1. gaseous Rh(CH3O)2F4: r2SCAN-D4//ωB97X-D3(BJ) (remark: the doublet is spin-contaminated, so the true gap may be twice this) doublet energy relative to the quartet state 18.8 kJ mol⁻¹